Simulation summary

compound	method	Ru-C distance in the transition state (breaking bond) [Å]	magnitude of the transition state's imaginary frequency (rigid slab) [cm-1]	net Bader charge on the adsorbate in the transition state [e]	zero-point correction to the forward barrier [eV]
the reaction Ru(CH2CHCHCH2)(CO)3* → Ru(CO)3* + CH2CHCHCH2* on Ru(0001)	rev-vdW-DF2	2.33	128	-1.19	-0.02
RuCl(CO)2(ads) → RuCl(CO)(ads) + CO(ads) on RuAl(100) with Al termination	rev-vdW-DF2	2.60	89	-2.65	-0.04